Calculated properties

## half-Heusler TiCoAs [F-43m], ion: H, by: interstitial, charge: 0
the learned potential PET-MAD (on structures that it relaxed and DFT didn't) results
activation energy for interstitial hydrogen migration along the most favourable pathway in a charge-neutral cell (machine-learning interatomic potential): 0.63 eV
migration barrier for interstitial H in a neutral cell in all three directions, by a learned potential: 0.63 eV